DFT results

r2SCAN+rVV10 predicts that a surface Ru atom (bonded to 6 Al and 4 Ru, and to O of the adsorbate; 0.2 Å above the adsorbate-free surface's top heavy atom; one of 2 alike) beside intact adsorbed O2 on pristine RuAl(110) (surface concentration Γ = 1.00 nm⁻²) (remark: at best metastable, as a reacted form is lower) has a shortest bond length Ru-Al of 2.61 Å, a longest bond length Ru-Al of 2.77 Å, a shortest bond length Ru-Ru of 2.86 Å, a longest bond length Ru-Ru of 3.08 Å and a bond length Ru-O (to the adsorbate) of 1.93 Å.
rev-vdW-DF2 predicts that Al(N(CH3)2)Cp adsorbed on Al/Ir-terminated IrAl(110) has a shortest bond from adsorbate Al to surface Ir of 2.51 Å, a shortest bond from adsorbate Al to surface Al of 2.57 Å, a shortest bond from adsorbate C to surface Ir of 2.22 Å, a shortest bond from adsorbate C to surface Al of 2.32 Å, a Al-N bond length within the adsorbate of 1.81 Å and a C-N bond length within the adsorbate of 1.45 Å.
HSE06-D3(BJ)//r2SCAN+rVV10 predicts that the reaction N-H* + Ir(acac)3 → N-Ir(acac)2* + Hacac (first ligand exchange) on β-Si3N4(0001) with 6.0 NH2 and 6.0 NH per nm² (1.50 nm² cell) (remark: r2SCAN+rVV10 missed its lab check on barriers) has an activation barrier (from the adsorbed state) of 1.89 eV, a reverse barrier (from an intermediate) of 1.53 eV and an overall barrier (largest rise from any state to a later one, desorption included) of 1.90 eV.
DD-r2SCAN gives interstitial Co in wurtzite ZnO [P63mc] (in the lowest form on its migration path) (remark: a rival form or path lies close; not checked against measurements) a relaxation volume (charge +2, Fermi level at the valence band top) of 12.5 Å³ and a relaxation volume (charge +2, Fermi level at the conduction band bottom) of 17.5 Å³.
HSE06 gives Ru in an interstitial position (Ru<sub>i</sub>) in monoclinic HfO<sub>2</sub> (charge +3, spin 1/2, about Ci symmetry, nucleus: Hf with 7 O at 2.03 to 2.22 Å, 3.83 Å from the atom with the most spin, mean of 2 alike) (remark: hardly checked against measurements for such a metal; the isotropic part lacks core polarization) an isotropic ¹⁷⁷Hf hyperfine coupling a of 7.19 MHz and an axial ¹⁷⁷Hf hyperfine coupling b (A∥ = a + 2b) of 0.88 MHz.
PBEsol gives the nonpolar orthorhombic Pbcn polymorph of HfO<sub>2</sub> at an Ce cation fraction of 6.25% (fully relaxed Hf<sub>30</sub>Ce<sub>2</sub>O<sub>64</sub> supercell, one special quasi-random structure) a shortest edge of the pseudocubic cell of 4.945 Å, a middle edge of the pseudocubic cell of 5.214 Å and a longest edge of the pseudocubic cell of 5.705 Å.
HSE06 on r2SCAN geometries gives an O atom (bonded to 2 In and 1 Zn at 1.89 to 2.11 Å) in amorphous In-Ga-Zn-O (In:Ga:Zn = 5:1:6) (defect-free, melt-quenched sample 1) (remark: such values missed their lab check; a learned potential made the glass) a quadrupole coupling C_Q of ¹⁷O of 4.68 MHz.
harmonic transition-state theory on optB88-vdW//rev-vdW-DF2 gives the reaction CH2CHCH* → CHCHCH* + H* on Si-terminated TaSi2(10-12) (remark: the same calculation in rev-vdW-DF2 missed its lab check on barriers) a log10 of the forward rate constant in s⁻¹ (200 °C) of 6.7, a log10 of the forward rate constant in s⁻¹ (300 °C) of 7.8, a log10 of the forward rate constant in s⁻¹ (400 °C) of 8.5 and a log10 of the backward rate constant in s⁻¹ (300 °C, per site at unit coverages) of 3.5.
HSE06 predicts that Mo on Si's site in GeSi3 [P-4m2] (an ordered alloy, on the 1c site with 4 Si neighbours at a mean 2.36 Å) has a distance from the Mo atom to its nearest neighbour, Si (charge 0) of 2.44 Å, a displacement of the Mo atom from the lattice site (charge 0) of 0.05 Å, a distance from the Mo atom to its nearest neighbour, Si (charge -1) of 2.40 Å and a displacement of the Mo atom from the lattice site (charge -1) of 0.05 Å.
r2SCAN+rVV10//rev-vdW-DF2 gives SiF<sub>3</sub>N(CH<sub>3</sub>)<sub>2</sub>/RhSi(011) (MnP-type, Si-terminated, axes b < a < c) (remark: the same calculation in rev-vdW-DF2 missed its lab check on binding energies) a harmonic free energy of adsorption at 10 Pa (200 °C) of 0.32 eV, a harmonic free energy of adsorption at 10 Pa (300 °C) of 0.60 eV and a harmonic free energy of adsorption at 10 Pa (400 °C) of 0.88 eV.
RPBE + defect scattering theory predicts that off-center substitutional N at the Al site in HfAl [Cmcm] (remark: not checked against measurements) has a residual resistivity in the dilute limit (averaged over directions) of 56.7 μΩ cm per at.%.
r2SCAN on HSE06 geometries predicts that Zn on the Ga site complexed with Zn on the Ga site (Zn<sub>Ga</sub>–Zn<sub>Ga</sub>) in InGaZnO<sub>4</sub> [P2/m] (Ga and Zn ordered in rows, charge 0, spin 1, about C2h symmetry) has a net spin on all the Ga atoms of 0.00 electrons, a net spin on all the In atoms of -0.01 electrons, a net spin on all the O atoms of 1.87 electrons and a net spin on all the Zn atoms of 0.14 electrons.
CCSD(T)//ωB97X-D3(BJ) predicts that the gas-phase ion-pair formation e⁻ + ZnBrI → ZnI⁺ + Br⁻ + e⁻ (remark: not checked against measurements) has a thermochemical threshold energy at 0 K of 8.85 eV.
r2SCAN+rVV10 predicts that the reaction Si2H6(g) → SiH3* + SiH3* (dissociative adsorption) at the two atoms of one dimer (bare Si and bare Si) on strained Si<sub>0.5</sub>Ge<sub>0.5</sub>(001)-(2×1):H, lattice-matched in plane to Si (−2.0%), with the reaction site excluded from the H coverage (in-plane supercell area 2.36 nm²) (remark: this method missed its lab check on barriers; a lower path may exist; one random arrangement of the alloy) has an activation barrier (from the adsorbed state) of 0.59 eV, a transition-state energy (relative to the separated reactants) of 0.14 eV, a reverse barrier of 2.78 eV and an overall barrier (largest rise from any state to a later one) of 0.59 eV.
r2SCAN+rVV10 predicts that fluorinated α-Al<sub>2</sub>O<sub>3</sub>(0001) (15.3 bridging F/nm²) with adsorbed SiH<sub>2</sub> (associative (non-dissociative) adsorption at 0.73 nm⁻²) (remark: at best metastable, as a reacted form is lower in r2SCAN+rVV10) has a deformation energy of the surface of 0.03 eV, a deformation energy of the adsorbate of 0.00 eV, an interaction energy of the deformed adsorbate and surface of -0.35 eV, a nonlocal dispersion term of the adsorption energy of -0.14 eV, a zero-point energy change on adsorption of 0.08 eV and a highest harmonic wavenumber of the adsorbate of 2043 cm-1.
HSE06 on r2SCAN+rVV10 geometries predicts that the rock-salt phase of Al<sub>0.75</sub>Sc<sub>0.25</sub>N containing 18.8 at.% Zn (cation basis) with a compensating N-site vacancy fraction of 6.25% (fully relaxed Al<sub>27</sub>Sc<sub>12</sub>Zn<sub>9</sub>N<sub>45</sub> supercell, one special quasi-random structure) (remark: the same calculation in r2SCAN+rVV10 missed its lab check) has an energy relative to the wurtzite phase of 106.8 meV per formula unit.
HSE06 on r2SCAN geometries predicts that a Ga atom (bonded to 5 O; 2.51 Å from the defect) at interstitial H (charge -1; as a hydroxyl; nearest metals Ga at 2.4 Å, Ga at 2.5 Å, Ga at 2.5 Å, Ga at 2.6 Å and Ga at 2.9 Å) in amorphous Ga<sub>2</sub>O<sub>3</sub> (remark: such values missed their lab check; a learned potential made the glass; metals trap two of the electrons, and in HSE06 such forms are almost never as stable as charge +1) has a quadrupole coupling C_Q of ⁷¹Ga of 7.2 MHz.
RPBE on rescaled r2SCAN geometries predicts that a freestanding 1.18 nm (111) film of Al<sub>3</sub>Sc [Pm-3m] (5-atomic-layer slab, ordered N adsorption on the top side at a coverage of 3.5 × 10¹⁴ atoms/cm², conduction along [1-21] at 300 K) (remark: not checked against measurements) has a ballistic conductance per width of 4.55 G₀/nm, a ballistic conductance per cross-sectional area of 0.295 ×10¹⁵ S/m², a ratio to the bulk's ballistic conductance per area of 0.531, a ratio to the bulk's conductivity (at the same constant relaxation time) of 0.247 and a ratio to the clean film's ballistic conductance (along the same crystal direction) of 0.865.
RPBE//rev-vdW-DF2 predicts that the reaction Rh(cod)* → Rh* + cod* on Rh(211) (cod: 1,5-cyclooctadiene) (remark: this method puts whole depositions too far uphill) has a reaction energy (each species adsorbed separately) of 0.27 eV.
r2SCAN predicts that a Ga atom (bonded to 5 O; 3.25 Å from the defect) at interstitial H (charge -1; as H on metal; nearest metals Zn at 1.7 Å, Zn at 1.8 Å, Ga at 2.5 Å, Zn at 3.1 Å and Ga at 3.3 Å) in amorphous gallium-zinc oxide (1:1 Ga:Zn) (remark: not checked against measurements; a learned potential made the glass; usually not the lowest form at this charge; without the cell's charged background, about 0.2 eV higher per unit of positive charge; with the core hole its sign may differ) has an initial-state Ga 1s binding-energy shift (relative to its element's mean in the defect-free film) of -0.27 eV and an initial-state Ga 1s binding-energy shift (relative to the same atom without the defect) of -0.03 eV.
harmonic transition-state theory on optB88-vdW//rev-vdW-DF2 gives H atom transfer from adsorbed CH<sub>3</sub>OH to the Al-terminated Al<sub>3</sub>Ta(110) surface, leaving CH<sub>3</sub>O* (remark: the same calculation in rev-vdW-DF2 missed its lab check on barriers) a log10 of the forward rate constant in s⁻¹ (200 °C) of 9.4, a log10 of the forward rate constant in s⁻¹ (300 °C) of 10.0, a log10 of the forward rate constant in s⁻¹ (400 °C) of 10.4, a log10 of the backward rate constant in s⁻¹ (300 °C, per site at unit coverages) of 1.2 and a log10 of the reaction probability per collision from the gas (300 °C) of -0.3.
PBEsol gives hcp Zn [P6<sub>3</sub>/mmc] (remark: not checked against measurements) a ballistic conductance per area (across the (0001) plane) of 0.882 ×10¹⁵ S/m², a ballistic conductance per area (across the (10-10) plane) of 0.724 ×10¹⁵ S/m², a ballistic conductance per area (across the (11-20) plane) of 0.772 ×10¹⁵ S/m², a ballistic conductance per area (across the (10-11) plane) of 0.791 ×10¹⁵ S/m² and a ballistic conductance per area (mean over all planes) of 0.822 ×10¹⁵ S/m².
r2SCAN predicts that a freestanding 1.18 nm (001) film of NbAs [I4<sub>1</sub>md] (8-atomic-layer film with inequivalent surfaces, ordered H overlayer (8.3 atoms nm⁻²) on the Nb-terminated top side, at 300 K, current parallel to the less conductive in-plane <100> axis, atomic-sphere projection) (remark: magnetic here, unlike the bulk, perhaps spuriously; functionals differ widely on its moments) has a share of the ballistic conductance (on the adsorbed H) of 0.2 %, a share of the ballistic conductance (layer 1 from the top, Nb) of 30.4 %, a share of the ballistic conductance (layer 2 from the top, As) of 2.5 %, a share of the ballistic conductance (layer 3 from the top, Nb) of 16.0 %, a share of the ballistic conductance (layer 4 from the top, As) of 2.0 % and a share of the ballistic conductance (layer 5 from the top, Nb) of 14.1 %.
PBEsol gives polar orthorhombic (Pca21) ZrO<sub>2</sub> with Ga on 12.5% of the cation sites and Ta on 12.5% of the cation sites (fully relaxed Zr<sub>24</sub>Ga<sub>4</sub>Ta<sub>4</sub>O<sub>64</sub> supercell, one special quasi-random structure) (remark: not checked against measurements) a lattice constant a of 5.272 Å, a lattice constant b of 4.995 Å and a lattice constant c of 5.032 Å.
ωB97X-D3(BJ) gives gaseous GeMe3Et⁺ (doublet, cation of: ethyltrimethylgermane) a shortest Ge-C distance (center to ligand) of 1.923 Å, a longest Ge-C distance (center to ligand) of 2.316 Å, a smallest C-Ge-C angle of 98 degrees and a largest C-Ge-C angle of 118 degrees.
r2SCAN+rVV10 predicts that N2 adsorbed on bare Mo(110) (coverage 0.89 per nm², intact) has a deformation energy of the surface of 0.20 eV, a deformation energy of the adsorbate of 2.24 eV, an interaction energy of the deformed adsorbate and surface of -4.24 eV, a nonlocal dispersion term of the adsorption energy of -0.22 eV, a zero-point energy change on adsorption of 0.02 eV and a highest harmonic wavenumber of the adsorbate of 1125 cm-1.
HSE06 on r2SCAN geometries predicts that an O atom (neighbours Ga at 1.97 Å (which has 5 O), Zn at 2.01 Å (4 O), In at 2.06 Å (5 O), In at 2.27 Å (6 O); 3.12 Å from the defect) at interstitial H (charge -1; as H on metal; nearest metals Ga at 1.8 Å, In at 2.0 Å, Zn at 2.4 Å, In at 2.5 Å and Ga at 2.8 Å) in amorphous In-Ga-Zn-O (In:Ga:Zn = 3:2:1) (remark: such values missed their lab check; a learned potential made the glass; usually not the lowest form at this charge; includes a lasting rearrangement of the glass) has a quadrupole coupling C_Q of ¹⁷O of -2.99 MHz and a field-gradient asymmetry η of 0.69.
r2SCAN gives an O vacancy close to the o-Hf<sub>0.5</sub>Zr<sub>0.5</sub>O<sub>2</sub>(100)/a-SiO<sub>2</sub> heterointerface (0.3 Å into the orthorhombic Hf0.5Zr0.5O2 from interface 1, total charge +1, reaction: H in the O vacancy → the vacancy + H on a nearby anion) (remark: one path at one site in one model; not checked against measurements) a forward barrier of 1.32 eV, a reverse barrier of 0.71 eV and a reaction energy (final less initial state) of 0.60 eV.
ωB97M-V//ωB97X-D3(BJ) gives the gas-phase dissociation WCl2(NH2) → WCl(NH2) + Cl (remark: not checked against measurements; a ground state's spin is unsure) a bond dissociation energy at 0 K of 4.65 eV.
r2SCAN predicts that an O atom (bonded to 2 In and 1 Zn; to 1 In, 1 Ga and 1 Zn without the defect; 2.67 Å from the defect) at an O vacancy holding two H (charge 0; as two H on metals; the missing O was bonded to 1 Ga and 3 Zn; nearest metals Zn at 2.0 Å, Zn at 2.1 Å, Ga at 2.6 Å, Zn at 2.8 Å and Zn at 3.3 Å) in amorphous In-Ga-Zn oxide (In:Ga:Zn = 1:3:6) (remark: such values missed their lab check; a learned potential made the glass) has a quadrupole coupling C_Q of ¹⁷O of 4.14 MHz and a field-gradient asymmetry η of 0.21.
PBEsol predicts that the type A step (close-packed edge, {100}-type riser) between (111) terraces of CoSi<sub>2</sub> (fluorite structure, unreconstructed, terrace ending in a whole Si-Co-Si layer, one layer high, from the vicinal (335) surface with terraces 11.9 Å wide, third lowest-energy edge termination in PBEsol at midway chemical potentials, whose least coordinated atom is Co with 4 neighbours, with 1 fewer Si atom per period than the crystal and its terraces would have, mean over the Si atoms with 6 neighbours within 2.76 Å) has an outward displacement from the bulk site (normal to the vicinal surface) of -0.13 Å and a mean change in its bond lengths from the bulk of -2.2 %.
r2SCAN gives an O vacancy in a stack of monoclinic ZrO2(010) between TiN(001) electrodes with 5.5 more O per nm² (4.2 Å from the electrode's outer plane at interface 2, in the monoclinic ZrO2, at a site bonded to 3 Zr, 9.2×10¹³ per cm²) (remark: one site in one model; only its sign was checked against measurements) a shift of the electron barrier (positive if the effective work function rises) of -0.35 eV.